First-principles data

formula; symmetry; theory; average plasma frequency ω_p [eV]
Zr3Nb2GaAl3; P63/mcm; r2SCAN, from the Fermi surface; 2.57